First-principles data

1. rhombohedral PbSnI$_{4}$ in R-3m: rev-vdW-DF2 unit cell dimension a 4.526 Å, c lattice constant 42.25 Å, D$_{calc}$ 5.539 g cm⁻³, avg. NN distance r$_{NN}$ 3.226 Å, minimum first-shell distance around Sn 3.208 Å, first-shell Sn bond distance (max.) 3.208 Å
2. intermetallic RuPtCu2Al8 in C2, +0.5% biaxial strain in the (001) plane: PBE unit cell dimension a 7.980 Å, unit cell dimension b 6.075 Å, c lattice constant 7.850 Å, D$_{calc}$ 5.681 g cm⁻³, avg. NN distance r$_{NN}$ 2.556 Å, minimum first-shell distance around Cu 2.514 Å
3. orthorhombic Hf$_{2}$VSb$_{3}$ in Cmcm: PBE unit cell dimension a 3.820 Å, unit cell dimension b 10.04 Å, c lattice constant 13.43 Å
4. trigonal ordered NbSnS$_{3}$Te$_{0.5}$Se$_{0.5}$ in P3m1: rVV10 unit cell dimension a 3.638 Å, c lattice constant 24.48 Å, D$_{calc}$ 4.865 g cm⁻³, avg. NN distance r$_{NN}$ 2.600 Å